Relaxed structures from a DFT study of an O vacancy near the interface of ZrO2/SiO2 on Si(001)

They can include metastable forms and reference structures, such as a clean host or a free molecule. Learned potentials proposed many of the starting structures, and made any amorphous part.

A periodic cell (H4O129Si122Zr33, charge -1, net moment 1 μB), relaxed in r2SCAN:
288
Lattice="10.8885 0 0 0 10.8885 0 1.0815 -0.3679 38.1182" pbc="T T T"
O 2.863 2.741 0.162
O 8.322 8.118 0.226
Si 4.042 3.867 0.297
Si 9.461 9.278 0.298
Si 1.601 1.741 0.417
Si 2.005 7.051 0.407
Si 4.107 9.388 0.445
Si 7.207 6.973 0.525
Si 7.507 1.808 0.581
Si 9.183 3.583 0.625
Si 2.829 0.06 1.629
Si 0.245 8.154 1.571
Si 8.478 0.03 1.736
Si 5.676 2.79 1.673
Si 3.035 5.465 1.745
Si 8.313 5.387 1.825
Si 5.637 8.196 1.77
Si 0.108 2.763 1.863
Si 4.274 1.384 2.997
Si 9.788 6.799 3.026
Si 1.534 9.54 3.023
Si 1.563 4.158 3.091
Si 7.035 9.578 3.074
Si 9.786 1.302 3.214
Si 6.928 4.108 3.186
Si 4.343 6.808 3.157
Si 5.629 0.033 4.408
Si 2.93 2.742 4.399
Si 2.914 8.196 4.41
Si 8.406 8.171 4.395
Si 8.352 2.711 4.463
Si 0.218 5.491 4.464
Si 0.257 10.842 4.516
Si 5.646 5.471 4.561
Si 1.608 1.376 5.814
Si 6.984 1.367 5.808
Si 4.252 4.083 5.829
Si 9.734 4.095 5.801
Si 1.571 6.849 5.808
Si 7.06 6.841 5.833
Si 4.286 9.547 5.791
Si 9.738 9.502 5.822
Si 8.363 0 7.137
Si 2.951 0.021 7.185
Si 0.215 2.731 7.156
Si 5.638 2.732 7.162
Si 2.911 5.475 7.159
Si 8.394 5.452 7.188
Si 0.207 8.161 7.188
Si 5.662 8.195 7.162
Si 9.717 1.364 8.502
Si 1.562 4.118 8.518
Si 7 4.085 8.525
Si 4.295 6.812 8.519
Si 1.571 9.53 8.527
Si 7.029 9.549 8.53
Si 4.315 1.382 8.551
Si 9.745 6.81 8.565
Si 5.694 0.025 9.893
Si 11.056 -0.018 9.853
Si 8.348 2.71 9.876
Si 2.955 2.787 9.859
Si 5.648 5.448 9.886
Si 11.097 5.444 9.91
Si 2.952 8.181 9.882
Si 8.367 8.179 9.901
Si 1.562 1.383 11.099
Si 9.683 4.085 11.225
Si 1.585 6.821 11.245
Si 6.991 6.816 11.25
Si 4.356 9.534 11.227
Si 7.027 1.36 11.314
Si 4.317 4.105 11.299
Si 9.705 9.539 11.293
Si 2.967 0.088 12.424
Si 11.061 2.656 12.458
Si 2.965 5.514 12.631
Si 8.339 5.462 12.602
Si 11.108 8.175 12.603
Si 8.329 -0.038 12.723
Si 5.677 2.73 12.683
Si 5.681 8.179 12.658
Si 1.529 4.04 13.74
Si 1.669 9.61 13.77
Si 4.276 1.313 13.958
Si 9.784 1.326 13.958
Si 9.732 6.817 13.962
Si 7.012 4.121 14.06
Si 4.254 6.916 14.078
Si 7.002 9.48 14.184
Si 2.622 2.517 15.097
Si 10.937 5.183 15.1
Si 0.557 0.184 15.19
Si 8.727 2.97 15.221
Si 3.276 8.771 15.244
Si 5.849 5.764 15.347
Si 5.09 10.399 15.264
Si 8.241 7.846 15.493
O 1.567 1.389 15.645
O 9.844 4.086 15.713
O 7.058 6.765 15.802
H 0.839 5.81 16.183
O 3.055 3.327 16.441
O 8.176 2.199 16.556
O 11.196 10.244 16.591
H 5.363 -0.058 16.666
O 2.483 8.641 16.711
O 5.116 5.407 16.762
O 8.907 8.101 16.984
Si 1.282 9.358 17.561
O 6.48 3.559 17.949
Si 2.588 3.381 17.989
O 10.031 5.921 18.024
Si 7.866 2.727 18.054
O 1.068 3.986 18.111
Si 5.312 4.654 18.17
Si 9.782 7.511 18.23
O 11.221 8.25 18.259
O 9.23 3.482 18.542
O 2.665 1.899 18.604
O 3.824 4.207 18.673
Si 10.505 4.507 18.683
O 1.972 10.258 18.715
O 7.47 1.512 19.017
O 5.926 5.584 19.346
Si 2.071 0.751 19.559
O 9.002 7.747 19.662
O 0.572 1.252 19.949
O 6.652 10.098 20.021
Si 7.544 0.553 20.302
O 10.734 4.759 20.255
O 9.134 0.239 20.487
O 2.954 0.564 20.895
Si 6.377 5.2 20.859
Si 10.393 1.016 21.117
O 7.829 4.551 21.113
Si 9.197 8.003 21.26
Zr 5.968 8.82 21.359
O 5.299 4.149 21.499
O 6.359 6.661 21.577
O 10.39 8.951 21.603
O 7.095 1.219 21.696
O 3.265 5.741 21.759
O 10.027 2.406 21.93
Zr 9.725 4.463 21.875
O 4.119 8.223 21.954
O 9.325 6.601 22.122
O 7.858 8.598 22.073
O 2.866 3.132 22.21
Si 3.91 4.346 22.271
O 1.531 7.644 22.255
O 11.041 0.273 22.408
Si 3.01 7.163 22.47
O 5.346 10.308 22.628
Zr 3.179 1.015 22.825
O 11.302 4.805 23.21
Zr 0.676 9.212 23.199
Zr 7.582 6.634 23.404
O 2.567 9.944 23.361
Zr 6.605 0.862 23.603
O 4.92 1.967 23.647
O 1.619 1.795 23.823
O 3.874 4.561 23.93
O 6.472 5.007 23.944
O 8.862 4.87 24.011
Zr 10.439 1.532 24.052
O 8.425 2.009 24.089
O 3.34 7.186 24.135
O 5.883 7.617 24.129
Zr 1.857 3.815 24.239
Zr 4.429 9.205 24.227
Zr 10.429 6.016 24.829
O 11.457 7.834 24.784
O 10.643 10.605 24.849
O 8.727 7.458 24.867
O 6.264 10.14 24.946
Zr 5.027 5.934 25.1
O 3.745 0.304 25.152
Zr 7.525 3.62 25.171
O 10.987 3.085 25.344
O 6.593 1.682 25.63
O 1.385 5.469 25.562
Zr 4.529 2.206 25.79
O 2.705 3.033 26.006
O 5.594 4.022 26.083
Zr 2.133 7.311 26.146
O 3.729 8.745 26.141
O 6.704 6.278 26.452
O 3.756 6.028 26.649
O 8.605 9.768 26.61
O 9.784 5.998 26.712
Zr 6.787 -0.245 26.851
Zr 8.31 7.601 26.886
Zr 10.516 10.415 26.931
O 1.479 0.79 26.993
O 1.294 9.134 27.015
Zr 3.044 10.466 27.027
O 7.984 3.742 27.095
O 9.942 1.471 27.179
Zr 0.947 2.739 27.266
O 4.762 0.867 27.464
O 6.514 8.808 27.697
Zr 6.489 4.935 28.032
O 9.983 7.976 28.134
O 1.852 6.859 28.193
O 7.331 1.101 28.293
O 10.406 3.933 28.338
O 2.263 3.765 28.461
Zr 8.912 2.477 28.585
O 4.886 3.732 28.647
Zr 3.362 5.479 28.659
O 8.04 6.164 28.703
Zr 9.985 5.883 28.897
O 5.211 6.42 29.003
O 2.814 9.693 29.023
O 10.629 10.356 29.05
Zr 0.853 8.544 29.151
Zr 5.616 1.854 29.254
O 0.912 1.881 29.535
O 7.224 3.363 29.635
Zr 5.804 8.339 29.561
O 5.45 10.499 29.818
O 3.78 1.527 30.037
O 11.042 6.997 30.291
Zr 2.376 2.976 30.38
O 9.269 1.868 30.483
O 2.798 5.165 30.531
O 7.414 8.179 30.575
Zr 3.634 10.374 30.694
Zr 10.917 0.508 30.792
O 9.57 4.644 30.912
O 4.444 8.488 31.087
O 0.971 9.394 31.081
Zr 7.88 3.261 31.608
O 2.021 0.914 31.775
O 1.079 3.65 31.893
Si 10.599 4.489 32.143
Si 7.718 8.396 32.147
O 3.624 3.453 32.167
O 7.083 4.998 32.25
Zr 11.183 7.891 32.349
O 9.181 7.855 32.436
O 9.87 0.113 32.494
O 2.427 7.243 32.475
O 7.455 9.945 32.498
Si 5.044 2.698 32.566
Zr 2.574 5.184 32.667
O 7.723 1.677 32.772
O 11.246 5.819 32.784
O 3.287 9.922 32.908
O 4.358 1.229 33.031
O 6.515 7.606 32.986
Si 8.383 0.245 33.11
Si 2.86 0.586 33.16
O 4.733 5.971 33.176
Zr 4.077 8.01 33.193
O 9.761 3.604 33.264
Si 6.377 5.955 33.314
O 5.451 3.42 34.043
O 11.2 8.738 34.156
O 1.991 0.85 34.466
O 2.41 5.23 34.631
O 8.233 0.093 34.734
O 7.198 5.837 34.718
Si 9.99 3.455 34.919
O 3.404 7.636 35.047
O 11.51 2.9 35.271
O 8.786 2.528 35.436
O 3.491 2.613 35.535
Si 5.119 2.864 35.538
O 9.651 4.928 35.485
O 9.252 7.482 35.457
Si 1.98 1.994 35.622
Si 10.745 8.158 35.583
Si 7.793 1.275 35.747
O 6.189 1.616 35.696
Si 8.493 6.067 35.682
Si 2.425 6.472 35.663
O 11.811 7.003 35.965
O 5.45 3.833 36.822
O 10.793 9.245 36.82
O 1.884 1.277 37.078
O 2.858 5.89 37.12
O 8.141 0.809 37.247
O 7.873 5.994 37.182
H 10.745 3.644 37.414
H 5.839 9.588 37.351
O 4.106 7.884 38.085

A periodic cell (H4O129Si122Zr33), relaxed in r2SCAN:
288
Lattice="10.8885 0 0 0 10.8885 0 1.0815 -0.3679 38.1182" pbc="T T T"
O 2.908 2.826 0.034
Si 1.62 1.836 0.232
O 8.351 8.143 0.198
Si 9.507 9.284 0.321
Si 2.03 7.001 0.409
Si 7.189 7.026 0.424
Si 4.095 9.385 0.406
Si 7.54 1.765 0.498
Si 4.124 3.838 0.486
Si 9.164 3.594 0.558
Si 2.801 0.096 1.524
Si 0.265 8.117 1.568
Si 8.497 0.028 1.727
Si 5.714 2.669 1.73
Si 8.267 5.395 1.736
Si 5.638 8.213 1.734
Si 0.124 2.78 1.756
Si 3.045 5.454 1.807
Si 4.254 1.315 2.996
Si 9.764 6.77 2.984
Si 1.551 9.553 2.969
Si 1.546 4.136 3.079
Si 7.04 9.573 3.052
Si 9.823 1.325 3.157
Si 6.952 4.089 3.155
Si 4.369 6.826 3.155
Si 5.624 -0.005 4.407
Si 2.927 2.719 4.379
Si 8.388 2.716 4.437
Si 0.197 5.473 4.441
Si 2.926 8.215 4.387
Si 8.407 8.156 4.368
Si 5.662 5.454 4.536
Si 0.267 10.843 4.472
Si 1.611 1.359 5.799
Si 6.993 1.364 5.767
Si 4.254 4.073 5.799
Si 9.743 4.085 5.804
Si 1.568 6.847 5.764
Si 7.068 6.824 5.815
Si 4.292 9.528 5.8
Si 9.743 9.5 5.783
Si 8.366 -0.008 7.111
Si 5.646 2.725 7.138
Si 2.91 5.47 7.129
Si 2.955 0.012 7.181
Si 0.225 2.717 7.151
Si 8.399 5.445 7.184
Si 0.211 8.158 7.16
Si 5.669 8.17 7.16
Si 4.324 1.378 8.536
Si 9.718 1.35 8.489
Si 1.571 4.112 8.504
Si 7 4.075 8.514
Si 4.293 6.794 8.508
Si 9.753 6.808 8.549
Si 1.572 9.519 8.514
Si 7.036 9.54 8.514
Si 11.057 -0.03 9.849
Si 5.699 0.018 9.883
Si 8.35 2.699 9.87
Si 2.963 2.781 9.855
Si 5.648 5.434 9.883
Si 11.104 5.438 9.9
Si 2.952 8.169 9.875
Si 8.374 8.173 9.897
Si 1.564 1.375 11.093
Si 9.688 4.078 11.216
Si 1.588 6.811 11.243
Si 6.992 6.808 11.244
Si 4.356 9.529 11.217
Si 7.029 1.351 11.309
Si 4.32 4.097 11.302
Si 9.709 9.53 11.294
Si 2.968 0.079 12.426
Si 11.064 2.65 12.461
Si 2.966 5.506 12.636
Si 8.341 5.452 12.604
Si 11.111 8.164 12.608
Si 8.331 -0.045 12.725
Si 5.681 2.72 12.688
Si 5.681 8.174 12.656
Si 1.531 4.033 13.749
Si 1.67 9.599 13.776
Si 4.279 1.304 13.961
Si 9.784 1.32 13.961
Si 9.732 6.807 13.967
Si 7.017 4.11 14.065
Si 4.256 6.912 14.079
Si 7.002 9.474 14.185
Si 2.624 2.506 15.105
Si 10.937 5.174 15.11
Si 0.556 0.174 15.195
Si 8.729 2.958 15.237
Si 5.851 5.757 15.346
Si 3.279 8.767 15.256
Si 5.094 10.393 15.272
Si 8.239 7.84 15.498
O 1.568 1.377 15.648
O 9.846 4.076 15.727
O 7.059 6.757 15.809
H 0.838 5.806 16.192
O 3.053 3.308 16.454
O 8.184 2.184 16.575
O 11.195 10.24 16.598
H 5.369 -0.061 16.672
O 2.489 8.649 16.725
O 5.106 5.396 16.753
O 8.904 8.104 16.989
Si 1.282 9.36 17.571
O 6.463 3.541 17.937
Si 2.578 3.379 17.999
O 10.02 5.926 18.031
Si 7.855 2.723 18.065
O 1.056 3.985 18.109
Si 5.302 4.645 18.16
Si 9.779 7.518 18.234
O 11.222 8.248 18.267
O 2.644 1.907 18.639
O 9.213 3.492 18.559
O 3.815 4.21 18.676
Si 10.495 4.509 18.68
O 1.96 10.262 18.733
O 7.46 1.527 19.054
O 5.935 5.575 19.328
Si 2.047 0.752 19.582
O 9.005 7.763 19.671
O 11.43 1.243 19.97
O 6.614 10.123 20.067
Si 7.507 0.582 20.35
O 10.735 4.76 20.254
O 9.093 0.258 20.556
O 2.927 0.565 20.924
Si 6.357 5.215 20.851
O 7.812 4.586 21.15
Si 10.373 1.025 21.15
Si 9.191 8.021 21.267
Zr 5.938 8.837 21.387
O 5.265 4.171 21.482
O 6.321 6.69 21.547
O 10.366 8.984 21.633
O 7.032 1.241 21.738
O 3.225 5.763 21.729
Zr 9.728 4.475 21.869
O 10.016 2.42 21.967
O 4.09 8.241 22.003
O 9.334 6.618 22.131
O 7.836 8.598 22.079
O 2.849 3.133 22.219
Si 3.872 4.369 22.247
O 1.502 7.667 22.272
O 11.038 0.293 22.439
Si 2.975 7.168 22.478
O 5.263 10.343 22.664
Zr 3.194 1.034 22.84
O 11.303 4.783 23.238
Zr 11.546 9.234 23.223
Zr 7.564 6.641 23.373
O 2.552 9.969 23.433
Zr 6.529 0.864 23.645
O 4.881 1.981 23.729
O 1.629 1.783 23.857
O 3.832 4.614 23.898
O 6.445 5.036 23.873
O 8.848 4.849 23.998
Zr 10.436 1.548 24.085
O 8.39 1.989 24.107
O 5.851 7.613 24.118
O 3.297 7.183 24.154
Zr 4.393 9.197 24.246
Zr 1.874 3.787 24.273
Zr 10.419 5.997 24.82
O 11.444 7.818 24.804
O 8.703 7.402 24.873
O 6.267 10.077 24.934
O 10.634 10.602 24.853
Zr 7.496 3.617 25.07
Zr 4.99 5.931 25.07
O 3.773 0.289 25.295
O 11.021 3.064 25.39
O 1.374 5.449 25.593
O 6.564 1.617 25.703
O 5.595 4.024 25.932
O 2.734 3.021 26.05
Zr 4.585 2.186 26.094
Zr 2.109 7.265 26.155
O 3.714 8.674 26.175
O 6.672 6.205 26.426
O 8.623 9.653 26.586
O 3.743 5.951 26.7
O 9.792 5.962 26.713
Zr 6.803 10.481 26.832
Zr 8.287 7.499 26.893
Zr 10.51 10.374 26.92
O 1.499 0.747 27.005
O 7.969 3.692 27.017
O 9.982 1.441 27.138
O 1.26 9.066 27.058
Zr 3.007 10.366 27.078
Zr 1.015 2.7 27.327
O 4.799 0.58 27.572
O 6.534 8.668 27.734
Zr 6.406 4.785 27.913
O 5.012 3.102 28.116
O 9.918 7.898 28.214
O 7.426 0.904 28.283
O 10.436 3.877 28.332
O 1.821 6.839 28.264
Zr 8.877 2.433 28.446
O 2.367 3.694 28.587
Zr 3.232 5.482 28.717
O 7.988 6.011 28.653
Zr 9.953 5.834 28.903
O 5.188 6.146 29.006
O 10.575 10.358 29.014
O 2.684 9.762 29.123
Zr 5.698 1.538 29.243
Zr 11.636 8.537 29.221
O 1.109 1.805 29.582
O 7.083 3.233 29.615
Zr 5.798 8.11 29.604
O 5.471 10.312 29.835
O 9.346 1.969 30.333
O 11.034 6.93 30.33
O 4.073 1.527 30.452
Zr 2.5 2.854 30.604
O 3.135 4.898 30.665
O 7.293 7.919 30.74
Zr 10.896 0.544 30.774
O 9.527 4.737 30.847
Zr 3.67 10.261 30.764
O 4.331 8.322 30.975
O 11.608 9.4 31.131
Zr 7.966 3.371 31.469
O 1.961 0.828 31.845
O 0.993 3.743 31.766
O 7.686 10.144 32.03
Si 10.534 4.55 32.093
O 6.942 4.878 32.188
Si 7.579 8.535 32.235
Zr 11.056 7.901 32.423
O 9.885 0.559 32.531
O 7.466 1.775 32.463
O 2.399 7.254 32.473
O 9.062 7.984 32.583
Zr 2.434 5.291 32.672
O 3.344 3.388 32.777
O 11.131 5.833 32.84
Si 8.32 0.446 32.904
O 3.243 9.798 32.851
O 9.601 3.655 33.13
O 6.231 8.334 33.123
Si 2.517 0.281 33.324
O 4.797 5.928 33.265
Zr 4.241 7.937 33.268
Si 6.292 5.338 33.595
O 3.826 1.137 33.783
Si 3.302 2.644 34.224
O 11.307 8.764 34.178
O 7.322 6.296 34.435
O 8.071 0.192 34.505
O 1.386 0.41 34.478
O 6.33 4.011 34.518
O 2.31 5.236 34.642
Si 9.716 3.529 34.806
O 3.46 7.588 35.083
O 11.066 2.755 35.201
O 8.522 2.633 35.327
O 9.522 5.023 35.344
Si 1.505 1.825 35.353
O 4.134 3.258 35.439
O 9.356 7.631 35.476
Si 8.489 6.282 35.56
Si 10.855 8.243 35.632
Si 7.775 1.25 35.685
Si 2.449 6.458 35.693
O 6.223 1.696 35.802
Si 5.695 3.235 35.764
O 11.872 7.06 36.046
O 1.904 1.396 36.892
O 10.895 9.325 36.867
O 7.827 6.173 37.041
O 8.298 0.746 37.122
O 2.894 5.828 37.126
O 5.909 3.956 37.197
H 10.697 3.662 37.339
H 5.83 9.545 37.295
O 4.112 7.848 38.089

A periodic cell (H4O129Si122Zr33), relaxed in HSE06:
288
Lattice="10.8885 0 0 0 10.8885 0 1.0815 -0.3679 38.1182" pbc="T T T"
O 2.861 2.722 0.175
O 8.323 8.105 0.238
Si 4.037 3.846 0.293
Si 9.462 9.262 0.291
Si 1.6 1.723 0.417
Si 2.005 7.047 0.395
Si 4.105 9.383 0.449
Si 7.206 6.964 0.522
Si 7.504 1.795 0.579
Si 9.174 3.568 0.635
Si 2.826 0.05 1.636
Si 0.244 8.142 1.567
Si 8.475 0.015 1.728
Si 5.672 2.776 1.672
Si 3.03 5.453 1.731
Si 8.307 5.377 1.825
Si 5.634 8.185 1.767
Si 0.104 2.749 1.859
Si 4.271 1.375 2.997
Si 9.786 6.789 3.019
Si 1.529 9.528 3.02
Si 1.559 4.149 3.08
Si 4.339 6.793 3.147
Si 7.033 9.567 3.067
Si 9.781 1.288 3.204
Si 6.923 4.096 3.18
Si 5.628 0.022 4.402
Si 2.926 2.735 4.393
Si 2.912 8.184 4.403
Si 8.404 8.162 4.388
Si 8.35 2.7 4.455
Si 0.215 5.48 4.456
Si 0.252 10.832 4.511
Si 5.642 5.46 4.555
Si 1.603 1.368 5.805
Si 6.981 1.358 5.799
Si 4.247 4.075 5.823
Si 9.732 4.086 5.791
Si 1.567 6.839 5.799
Si 7.056 6.832 5.823
Si 4.284 9.538 5.781
Si 9.733 9.493 5.816
Si 8.36 -0.007 7.133
Si 0.212 2.724 7.15
Si 2.949 0.014 7.176
Si 5.635 2.724 7.157
Si 8.392 5.444 7.181
Si 2.908 5.468 7.154
Si 0.205 8.153 7.181
Si 5.66 8.187 7.156
Si 4.312 1.374 8.544
Si 9.714 1.358 8.496
Si 1.559 4.111 8.511
Si 6.997 4.078 8.516
Si 4.292 6.806 8.512
Si 1.569 9.524 8.518
Si 7.026 9.543 8.524
Si 9.743 6.803 8.557
Si 11.054 -0.025 9.847
Si 5.692 0.02 9.89
Si 8.346 2.704 9.873
Si 2.952 2.782 9.856
Si 5.646 5.442 9.88
Si 11.097 5.439 9.906
Si 2.95 8.178 9.878
Si 8.365 8.173 9.898
Si 1.558 1.377 11.093
Si 9.682 4.083 11.219
Si 1.584 6.818 11.24
Si 6.986 6.812 11.243
Si 4.353 9.532 11.224
Si 7.024 1.356 11.309
Si 4.314 4.103 11.293
Si 9.704 9.534 11.286
Si 2.966 0.087 12.422
Si 11.057 2.652 12.456
Si 2.966 5.515 12.628
Si 8.337 5.461 12.598
Si 11.107 8.171 12.598
Si 8.327 -0.043 12.717
Si 5.674 2.728 12.679
Si 5.68 8.175 12.658
Si 1.527 4.04 13.73
Si 1.668 9.606 13.764
Si 4.274 1.313 13.954
Si 9.779 1.323 13.953
Si 9.728 6.818 13.957
Si 7.01 4.12 14.051
Si 4.256 6.913 14.08
Si 7.004 9.475 14.178
Si 2.618 2.52 15.093
Si 10.929 5.178 15.088
Si 0.558 0.184 15.18
Si 8.719 2.966 15.217
Si 3.279 8.774 15.237
Si 5.856 5.761 15.35
Si 5.093 10.397 15.251
Si 8.243 7.847 15.5
O 1.563 1.391 15.62
O 9.834 4.084 15.688
O 7.062 6.766 15.79
H 0.82 5.797 16.182
O 3.031 3.333 16.439
O 8.171 2.206 16.556
O 11.205 10.252 16.582
H 5.368 -0.065 16.653
O 2.495 8.663 16.707
O 5.142 5.396 16.768
O 8.906 8.097 16.993
Si 1.291 9.373 17.554
Si 2.58 3.397 17.989
O 6.476 3.54 17.971
Si 7.872 2.727 18.057
O 1.069 4.013 18.13
O 10.041 5.939 18.051
Si 5.32 4.646 18.178
Si 9.792 7.528 18.24
O 11.23 8.266 18.249
O 9.228 3.501 18.529
O 2.642 1.917 18.608
O 3.826 4.21 18.664
Si 10.501 4.519 18.695
O 1.969 10.274 18.713
O 7.506 1.512 19.032
O 5.934 5.568 19.361
Si 2.053 0.767 19.555
O 9.038 7.778 19.684
O 11.44 1.249 19.954
O 6.651 10.115 20.055
Si 7.539 0.571 20.33
O 10.706 4.743 20.274
O 9.122 0.251 20.556
O 2.934 0.598 20.896
Si 6.368 5.205 20.88
Si 10.396 1.028 21.142
O 7.814 4.561 21.165
Si 9.2 8.007 21.287
Zr 5.977 8.824 21.371
O 5.276 4.172 21.521
O 6.349 6.67 21.588
O 7.065 1.246 21.712
O 10.366 8.962 21.692
O 3.252 5.779 21.773
Zr 9.714 4.473 21.893
O 10.035 2.415 21.964
O 4.138 8.251 21.983
O 9.319 6.599 22.137
O 7.848 8.581 22.085
O 2.846 3.17 22.235
Si 3.888 4.383 22.284
O 1.549 7.701 22.269
O 11.073 0.296 22.424
Si 3.018 7.201 22.486
O 5.389 10.293 22.663
Zr 3.131 1.048 22.81
O 11.277 4.804 23.243
Zr 0.694 9.243 23.227
Zr 7.575 6.642 23.412
O 2.593 9.982 23.379
Zr 6.582 0.884 23.608
O 4.866 1.94 23.666
O 1.614 1.83 23.828
O 3.856 4.599 23.939
O 8.853 4.889 24.034
O 6.471 5.027 23.957
Zr 10.44 1.561 24.057
O 8.419 2.021 24.109
O 3.346 7.221 24.15
O 5.883 7.624 24.157
Zr 4.441 9.224 24.242
Zr 1.85 3.841 24.265
Zr 10.423 6.041 24.833
O 11.46 7.854 24.793
O 8.719 7.453 24.882
O 10.644 10.644 24.857
O 6.254 10.173 24.975
Zr 5.028 5.942 25.106
O 3.737 0.312 25.22
Zr 7.518 3.638 25.173
O 11.006 3.074 25.371
O 6.573 1.707 25.616
O 1.377 5.497 25.56
Zr 4.532 2.205 25.808
O 2.717 3.034 26.002
O 5.588 4.026 26.066
Zr 2.142 7.326 26.144
O 3.715 8.771 26.15
O 6.702 6.277 26.468
O 3.754 6.041 26.641
O 8.626 9.766 26.626
O 9.781 6.007 26.712
Zr 6.837 -0.243 26.853
Zr 8.319 7.587 26.894
Zr 10.539 10.437 26.93
O 1.487 0.79 26.998
O 1.297 9.141 27.026
O 7.968 3.745 27.094
Zr 3.038 10.468 27.056
O 9.951 1.472 27.206
Zr 0.952 2.732 27.287
O 4.729 0.925 27.476
O 6.516 8.838 27.698
Zr 6.492 4.94 28.026
O 9.982 7.947 28.149
O 1.892 6.885 28.192
O 7.3 1.126 28.282
O 10.401 3.93 28.337
O 2.271 3.771 28.458
Zr 8.905 2.487 28.579
O 4.92 3.69 28.614
Zr 3.355 5.487 28.647
O 8.041 6.154 28.696
Zr 9.979 5.879 28.894
O 5.207 6.413 28.991
O 2.812 9.716 29.044
O 10.642 10.348 29.029
Zr 0.842 8.535 29.149
Zr 5.62 1.869 29.286
O 0.936 1.879 29.53
O 7.234 3.357 29.65
Zr 5.796 8.34 29.552
O 5.448 10.512 29.801
O 3.796 1.542 30.063
O 11.058 6.968 30.267
O 9.285 1.865 30.447
Zr 2.383 2.98 30.377
O 2.835 5.144 30.515
O 7.395 8.187 30.557
Zr 3.657 10.389 30.698
Zr 10.921 0.5 30.77
O 9.572 4.628 30.926
O 4.459 8.507 31.073
O 0.92 9.372 31.065
Zr 7.904 3.268 31.607
O 2.01 0.887 31.761
O 1.096 3.661 31.872
Si 10.614 4.482 32.145
Si 7.726 8.392 32.125
O 3.618 3.449 32.164
O 7.084 4.969 32.266
Zr 11.18 7.875 32.339
O 2.44 7.234 32.45
O 9.189 7.845 32.386
O 9.878 0.128 32.462
O 7.478 9.938 32.485
Si 5.029 2.68 32.555
O 7.736 1.673 32.73
Zr 2.585 5.184 32.654
O 11.263 5.814 32.769
O 3.283 9.908 32.886
O 4.338 1.209 32.998
O 6.532 7.596 32.965
Si 8.397 0.247 33.089
Si 2.845 0.566 33.148
O 4.745 5.978 33.162
Zr 4.074 8 33.175
O 9.791 3.594 33.268
Si 6.386 5.953 33.31
O 5.438 3.386 34.032
O 11.183 8.715 34.136
O 1.985 0.837 34.456
O 2.431 5.239 34.606
O 8.244 0.099 34.709
O 7.201 5.84 34.714
Si 10.005 3.442 34.925
O 3.416 7.641 35.02
O 11.521 2.886 35.283
O 8.8 2.514 35.423
O 3.496 2.577 35.533
Si 5.121 2.835 35.532
O 9.646 4.911 35.485
O 9.261 7.462 35.453
Si 1.984 1.968 35.624
Si 2.442 6.477 35.642
Si 10.75 8.143 35.572
Si 7.805 1.266 35.737
O 6.203 1.6 35.682
Si 8.495 6.054 35.682
O 11.829 7 35.939
O 5.446 3.798 36.818
O 10.795 9.22 36.815
O 1.893 1.25 37.077
O 2.871 5.903 37.1
O 8.149 0.809 37.238
O 7.876 5.988 37.18
H 10.725 3.624 37.42
H 5.836 9.586 37.358
O 4.101 7.887 38.095
